Computed values

- Sn_Mo–H_ad defect pair in a free-standing trigonal-prismatic (2H) MoS2 monolayer: HSE (remark: such sites, shapes and spins missed their lab check) Sn–S bond length to the nearest neighbor (q = 0) 2.42 Å, Bader net charge on tin in charge state 0 1.55 e, H–S bond length to the nearest neighbor (q = 0) 1.35 Å, H height above the top atomic layer in charge state 0 1.15 Å, Bader net charge on hydrogen in charge state 0 0.03 e, N_↑ − N_↓ (q = -1) 0.0 μ_B